Simulation summary

With rev-vdW-DF2, we obtain for WSeTe in P6_3mc, hexagonal an E_form of -0.28 eV atom⁻¹.